Simulation summary

HSE06, on r2SCAN's cells gives KBaP (space group F-43m, cubic) a dE_g/dP (HSE06) of 84.4 meV per GPa.

r2SCAN+rVV10 gives Mn5Ni8Ge3 (space group Pm-3m, cubic) (remark: the magnetic order is undecided) a max. atomic moment of 3.82 μB, a μ_0M_s of 1.40 T, a magnitude of the spin polarization at the Fermi level of 44 % and a ferromagnetic stabilization energy relative to the lowest competing magnetic order of 2 meV per magnetic atom.

HSE06 gives BeTa2O6 (space group P4_2/mnm, tetragonal) a calculated band gap Eg of 4.13 eV.

r2SCAN predicts that Mn2Be3Ga (space group R-3m, rhombohedral) has a volume per atom of 10.8 Å^3/atom.

Experiment gives NiSe (R3m) a density of 7.23 g/cm³ (mäkinenite). Experiment gives NiSe (phase not stated) a cohesive energy of 728 kJ/mol (heats of formation). PBE gives rhombohedral NiSe a density of 7.09 g cm⁻³, a formation energy ΔEcp relative to the most competing phases of 4 meV per atom, an atomization energy per atom of 3.97 eV per atom and a D(EF) of 0.57 per eV per atom.

PBEsol gives EuOCl (space group R-3m, rhombohedral) an energy to promote an f electron to empty band states (Hubbard-I limit) of 8.1 eV.

r2SCAN+rVV10 predicts that Sr2CaBr6 (space group R-3, rhombohedral) has a calculated band gap Eg of 4.99 eV.

r2SCAN+U predicts that BaCoSi2O6 (space group P-42_1m, tetragonal) has an enthalpy of formation of -2.82 eV per atom.

Experimentally, Rh2O3 (I, R-3c) has a band gap of 1.4 eV. DD-r2SCANH with spin-orbit coupling gives Rh2O3 (space group R-3m, rhombohedral) a calculated band gap Eg of 0.93 eV.

r2SCAN+U+rVV10 gives Ni2CrO5 (space group I4_1/amd, tetragonal) a magnetic moment of 0.00 μB/atom.

PBE predicts that CePt2Si2 (space group P4/nmm, tetragonal) has an enthalpy of formation of -1.09 eV per atom.

r2SCAN predicts that YMnFeSi2 (space group I-4m2) has a density of 5.34 g cm⁻³, a formation energy ΔEcp relative to the most competing phases of 0 meV per atom, an atomization energy per atom of 4.88 eV per atom and a D(EF) of 0.21 per eV per atom.